| Compound | Symmetry | Case | Theory | Remark | Result |
|---|---|---|---|---|---|
| AlIn7As8 | R3m, rhombohedral | neutral arsenic monovacancy (site 7 of 8), 48-atom cell, from the pure elements | DFT (PBEsol) | - | defect formation energy 2.39 eV |
| CdAl4As4Se | R3m | - | r2SCAN meta-GGA | - | mean electron mass 0.34 electron masses |
| FeMn3BC3 | Pm, monoclinic | - | r2SCAN meta-GGA | - | longitudinal speed of sound in a polycrystal 7.117 km/s; transverse speed of sound in a polycrystal 4.070 km/s; elastic Debye temperature 653.6 K |
| Al5Cu2Co2Ir (010) | C2/m, monoclinic | 6.0 Å film | DFT (PBEsol) | - | work function 4.74 eV |
| Ba3Au2In7 | C2/m | - | DFT (PBEsol) | - | lattice constant a 10.83 Å; lattice constant b 6.254 Å; lattice constant c 10.30 Å |
| Bi2ZnCaBa | Cmc21, orthorhombic | - | HSE06 hybrid DFT | - | lattice constant a 4.779 Å; lattice constant b 18.63 Å; lattice constant c 7.523 Å; density 6.554 g/cm³; mean distance to the nearest neighbour 3.068 Å; shortest distance between two atoms 2.834 Å |
| VTa2Si2 | P4/mbm, tetragonal | - | r2SCAN meta-GGA | - | lattice constant a 6.460 Å; lattice constant c 3.554 Å |
| GaPd2Sr | R-3m, rhombohedral | neutral gallium monovacancy (site 1 of 2), 48-atom cell, from the pure elements | r2SCAN meta-GGA | - | defect formation energy 2.11 eV |
| magnesium cyanamide | P63/mmc, hexagonal | antimony-for-magnesium substitution, 1 in 18 | r2SCAN meta-GGA | - | lattice constant a 3.313 Å; lattice constant c 9.407 Å; mean distance from the doped site to its 6 nearest neighbours 2.480 Å; change in volume per atom 2.948 % |
| CoSnGe | F-43m, cubic | indium-for-germanium substitution, 1 in 8 | r2SCAN+SOC | - | density of states within about 0.4 eV of the Fermi level 0.588 states/eV per atom |
| Cr2W6V3 (110) | C2/m, monoclinic | 12.7 Å film | N12 | - | density of states within about 0.2 eV of the Fermi level 0.724 states/eV per atom |
| GaAl3Mg2O8 | R-3m, rhombohedral | - | DFT-LDA | - | mean electron mass 0.38 electron masses |
| SnNiY (10-10) | P-62m, hexagonal | 18.7 Å film | DFT-LDA | - | work function 3.53 eV |
| NiCo4 (010) | Immm, orthorhombic | 3.5 Å film | PBEsol+SOC | - | surface energy 2.83 J/m² |
| LaMg5Sr4 | P4/mmm, tetragonal | - | DFT (PBEsol) | - | calculated band gap 0.00 eV |
| ZrMoWO8 | Cm | - | HSEsol | - | median energy of the optical transitions 7.940 eV |
| GaInSe3 | C2/m, monoclinic | two-dimensional crystal, 1 layer | PBEsol+D3(BJ) | - | mean electron mass 0.24 electron masses |
| CoRuVMg | F-43m, cubic | - | DFT (PBEsol) | - | density of states within about 0.4 eV of the Fermi level 0.488 states/eV per atom |
| Al3Ga2InSb2P4 | P1, triclinic | - | PET-OMAD-S+D3(BJ) (machine-learned potential) | - | energy of formation -0.25 eV per atom |
| AgMgCl3 (001) | P21/m, monoclinic | 17.7 Å film | r2SCAN meta-GGA | doubtful: it includes the strain energy of another functional's geometry | surface energy 0.08 J/m² |
| CaMgLa2 | P4/mmm | - | HSE06 hybrid DFT | doubtful: it includes the strain energy of another functional's geometry | energy of formation -0.06 eV per atom |
| HfY2P3 | I4/mmm, tetragonal | - | rMS-RPBEl | doubtful: it includes the strain energy of another functional's geometry | energy of formation -1.50 eV per atom |
| Zn2Hg3Te5 (100) | Imm2, orthorhombic | 4.5 Å film | r2SCAN meta-GGA | - | ionization potential 5.36 eV |
| H4CoO2Br2 | C2/m, monoclinic | neutral interstitial oxygen, 27-atom cell, from the pure elements | SCAN+rVV10 | doubtful: it includes the strain energy of another functional's geometry | defect formation energy 0.40 eV |
| RbMnO2 | P-1 | neutral O vacancy (site 4 of 6), 24-atom cell | r2SCAN+rVV10 | not the ground state; doubtful: a missing or small moment may come from starting with too little spin, or none | net spin moment of the cell 24 μB; largest spin moment on one atom 3.506 μB |
| Ga2B4As3Sb3 | P3m1, trigonal | silicon-for-boron substitution (site 3 of 4), 1 in 12 | DFT (PBEsol) | - | substitution energy 0.92 eV |
| EuLiPSe4 | Ama2, orthorhombic | - | MS-B86bl | - | density of states within about 0.4 eV of the Fermi level 1.228 states/eV per atom; spin polarisation near the Fermi level 96.73 %; largest spin moment on one atom 6.603 μB |
| GdTaO4 | P2/c | - | DD-r2SCANH | doubtful: the step to a band edge, which was taken from another method's bands, may not hold here | calculated widest gap near the Fermi level 6.319 eV; calculated gap between filled and empty levels 6.319 eV |
| wurtzite-stannite Cu2MgSiS4 | - | chromium-for-copper substitution, 1 in 8 | optB88-vdW | doubtful: it includes the strain energy of another functional's geometry | substitution energy 0.77 eV |
| SiSn (010) | Pnnm, orthorhombic | 12.7 Å film, hydrogen-capped | mBEEF | doubtful: it includes the strain energy of another functional's geometry | surface energy relative to the bulk and H2 molecules 0.229 J/m² |
| Sc6S5 (110) | C2/m, monoclinic | 5.2 Å film | r2SCAN meta-GGA | - | surface energy 1.20 J/m² |
| AlCo2Ir | P4/mmm, tetragonal | - | r2SCAN meta-GGA | - | density of states within about 0.2 eV of the Fermi level 1.114 states/eV per atom; mean Fermi velocity 2.735 10⁵ m/s |